formula	symmetry	system	theory	result
monoclinic C10H6O6	C2/c	at 0.5 GPa	PBEsol+D3(BJ)	calculated energy gap 2.33 eV
trigonal Al2 Co1 Cu1 Ni1	P3m1	-	EAM (force field)	lowest Γ-point phonon frequency excluding acoustic modes (imaginary reported as negative) 113.4 cm-1